WSb2O6 [P-1], Sb vacancy, site 2i at 0.42 0.37 0.33
functional: HSE06
(+1/−1) level relative to the valence band maximum: 1.04 eV
(+1/−1) level's depth below the conduction band minimum: 1.40 eV
(−1/−3) level relative to the valence band maximum: 1.31 eV
(−1/−3) level's depth below the conduction band minimum: 1.13 eV

wurtz-kesterite Li2ZnSnSe4, Zn_Sn defect
functional: HSE06
(0/−2) level relative to the valence band maximum: 1.29 eV
(0/−2) level's depth below the conduction band minimum: 1.28 eV

triclinic K3AlP2 [#2], S_P defect, 2i site at (0.41, 0.41, 0.96)
functional: r2SCAN+rVV10 with HSE06 band edges
remark: further charges may be stable
(+1/0) level relative to the valence band maximum: 1.25 eV
(+1/0) level's depth below the conduction band minimum: 0.15 eV

hexagonal W3Te2Se4 [#187], Se_W defect, 1a site at (0, 0, 0)
functional: r2SCAN+rVV10 with HSE06 band edges
(−1/−2) level relative to the valence band maximum: 0.87 eV
(−1/−2) level's depth below the conduction band minimum: 0.22 eV

monoclinic BiIn2GaS6 [#11], Ho_Bi defect
functional: r2SCAN+rVV10 with HSE06 band edges
remark: further charges may be stable; 4f levels left out
(+4/0) level relative to the valence band maximum: 0.51 eV
(+4/0) level's depth below the conduction band minimum: 2.21 eV

tetragonal Sc2WO6 [#136], Sc_i defect
functional: r2SCAN with HSE06 band edges
remark: further charges may be stable
(+3/+2) level relative to the valence band maximum: 2.96 eV
(+3/+2) level's depth below the conduction band minimum: 0.98 eV

tetragonal copper selenophosphate [#121], As_Se defect
functional: r2SCAN with HSE06 band edges
(0/−1) level relative to the valence band maximum: 0.21 eV
(0/−1) level's depth below the conduction band minimum: 0.74 eV

GeS [P21/m], Cl on S's site
functional: HSE06
remark: The perfect crystal gains by a distortion that a defect or a carrier set off in another calculation, so it is probably unstable at 0 K, and these numbers are for the undistorted form
(+1/0) level relative to the valence band maximum: 0.47 eV
(+1/0) level's depth below the conduction band minimum: 0.00 eV

monoclinic Ca2P2S6 [#14], Se_S defect, at (0.27, 0.69, 0.95) on a 4e lattice site
functional: r2SCAN with HSE06 band edges
remark: further charges may be stable
(+1/0) level relative to the valence band maximum: 0.40 eV
(+1/0) level's depth below the conduction band minimum: 3.82 eV

orthorhombic Cd3ZnO4 [#31], In_Cd defect, 4b site (0.25, 0.33, 0.5)
functional: DD-RSH-CAM
remark: further charges may be stable
(+1/0) level relative to the valence band maximum: 1.90 eV
(+1/0) level's depth below the conduction band minimum: 0.01 eV

hexagonal W3Se4S2 [#187], Vac_S defect
functional: HSE06
remark: further charges may be stable; The perfect crystal gains by a distortion that a defect or a carrier set off in another calculation, so it is probably unstable at 0 K, and these numbers are for the undistorted form
(0/−1) level relative to the valence band maximum: 0.94 eV
(0/−1) level's depth below the conduction band minimum: 0.13 eV

tetragonal SrZnPF [#129], P_F defect
functional: r2SCAN with HSE06 band edges
(+2/0) level relative to the valence band maximum: 0.51 eV
(+2/0) level's depth below the conduction band minimum: 1.21 eV